DFT results

We ran HSE06 ΔSCF on r2SCAN geometries on a Ga atom (with a share of the trapped electrons; neighbours O at 1.87, 1.89 and 1.95 Å; nearest metal Ga at 2.43 Å; 1.6 Å from the defect) at an O vacancy holding one H (charge -1; as H on metal; the missing O was bonded to 3 Ga and 1 Zn; nearest metals Ga at 1.6 Å, Ga at 1.7 Å, Ga at 2.3 Å, Zn at 2.6 Å and Ga at 3.4 Å) in Ga-Zn-O in the amorphous phase (Ga:Zn at. ratio 5:1) (remark: not checked against measurements; a learned potential made the glass; metals trap two of the electrons; without the cell's charged background, about 0.2 eV higher per unit of positive charge) and found that its gallium 2p core-level binding energy minus its mean value in the film without defects is -0.72 eV.

When a Ga atom (neighbours O at 1.88, 1.89, 1.90, 2.04 and 2.09 Å; nearest metal In at 3.13 Å; 2.39 Å from the defect) at interstitial H (charge +1; as a hydroxyl; nearest metals Zn at 2.3 Å, Ga at 2.4 Å, In at 2.6 Å, Ga at 3.0 Å and In at 3.0 Å) in a-InGaZnO (In:Ga:Zn = 3:2:1) is calculated with LAK ΔSCF on r2SCAN geometries (remark: not checked against measurements; a learned potential made the glass; without the cell's charged background, about 0.2 eV higher per unit of positive charge), the gallium 2p core-level binding energy minus its mean value in the film without defects is 0.24 eV.